Simulation summary

When Ba3Sr3As2PBr3 [Cm] (+3.6% equibiaxial strain in (010), other strain components zero) is calculated with PBEsol (remark: without LO-TO splitting), the highest-frequency Γ mode without LO–TO splitting is 204 cm-1.

We ran MACE-MPA-0 (machine-learned potential) on Ta6AlSi [Pm-3] (remark: without LO-TO splitting) and found that its highest-frequency Γ mode without LO–TO splitting is 222 cm-1.